1. single Ru atom on suspended h-BN monolayer with a tetravacancy centred on one N whose 6 edge atoms are substituted by O: HSE06+rVV10 on r2SCAN+rVV10 geometries (remark: the same calculation in r2SCAN+rVV10 missed its lab check; the top is a crossing of two electronic states) saddle-point energy for passing through, measured from the free-atom limit 0.18 eV, E_TS for penetration vs. adatom on the pristine sheet 0.98 eV